Simulation summary

Q: What does optB88-vdW//rev-vdW-DF2 give for adsorbed cyclic C(CH)CCHCHCH on the Al3Sc(111) surface exposing both Al and Sc (remark: the same calculation in rev-vdW-DF2 missed its lab check)?
A: The reaction energy of formation from gaseous CH4 and gaseous H2 is 6.30 eV.

Task: estimate the RPBE result for copper (Fm-3m, No. 225) (uniaxial tension along [100] superimposed on a constant hydrostatic pressure of 8 GPa, other stress components relaxed, stress and strain relative to the hydrostatic state) (remark: past the first instability in r2SCAN).
Answer: true tensile stress at 40% strain 29.8 GPa, true tensile stress at 42.5% strain 29.7 GPa, true tensile stress at 45% strain 29.4 GPa and true tensile stress at 47.5% strain 28.9 GPa

Q: What does B2GP-PLYP-D3(BJ)//ωB97X-D3(BJ) give for the electron-induced heterolytic cleavage GeH3F → GeH3⁺ + F⁻ in the gas phase (remark: not checked against measurements)?
A: The thermochemical threshold at 0 K is 9.90 eV.

Task: estimate the r²SCAN+rVV10 result for a gain peak (mostly the symmetric C-H stretch of CH3 bonded to N) in the infrared difference spectrum (after less before, reacting groups only, field normal to the surface, 20 cm-1 line width) of the step O-H* + SiMe3(NMe2) → O-SiMe2(NMe2)* + CH4 on a-SiO2 (4.1 OH/nm²) (1.5 nm² supercell) (remark: not checked against measurements; one small patch, and a learned potential made the glass; noisy force constants; the product may have lower forms).
Answer: IR intensity increase ΔI per cell, as one line of the same peak height 9.0 km/mol

Task: estimate the r²SCAN on HSE06 geometries result for Cl on a lattice site (ClC) in diamond (carbon) (charge +1, spin 1, about C2v symmetry, nucleus: C with 3 C at 1.48 Å and 1 Cl at 2.03 Å, with the most spin, mean of 2 alike).
Answer: atomic spin population (Voronoi partitioning) 0.614 electrons

Q: What does LAK on r²SCAN geometries give for an H atom (neighbours Ga at 1.61 Å (which has 3 O), Zn at 1.88 Å (3 O); nearest O at 2.70 and 2.78 Å) at an O vacancy holding one H (charge -1; as H on metal; the missing O was bonded to 1 Ga and 2 Zn; nearest metals Ga at 1.8 Å, Zn at 2.0 Å, Zn at 2.7 Å, Ga at 3.0 Å and Ga at 3.3 Å) in a-InGaZnO4 (cooling rate 3 K/ps) (remark: such values missed their lab check, which had only other elements; a learned potential made the glass; metals trap two of the electrons, and in HSE06 such forms are almost never as stable as charge +1; includes a lasting rearrangement of the glass)?
A: The quadrupolar coupling C_Q(²H) is 0.060 MHz and the quadrupolar asymmetry parameter ηQ is 0.39.

Q: What does ωB97X-D3(BJ) give for the silyl-transfer reaction TaF5 + SiHCl3 → Ta(SiCl3)F4 + HF in the gas phase?
A: The length of the newly formed Ta–Si bond in the first product is 2.61 angstrom, the first-product Mayer bond order for the newly created Ta–Si bond is 0.89, the charge on Ta in the first product from Hirshfeld population analysis is 0.84 e, the distance between the newly bonded H and F atoms in the second product is 0.93 angstrom and the Mayer bond order (MBO) of the newly formed H–F bond in the second product is 0.97.

Q: What does DD-r²SCAN give for substitutional Ru on the Al site (RuAl) in aluminum nitride (charge-state-specific ground-state geometry) (remark: not checked against measurements)?
A: The minimum eigenvalue of the elastic dipole tensor P(q = +1), electron chemical potential at the VBM (positive for a defect that expands the host) is 3.1 eV, the P2 (principal elastic dipole components ordered P1 ≤ P2 ≤ P3, positive = expansive), q = +1, EF = E_VBM is 3.1 eV and the most positive principal value of the elastic dipole tensor for charge state +1, Fermi level pinned at the VBM (positive for an expansive defect) is 7.6 eV.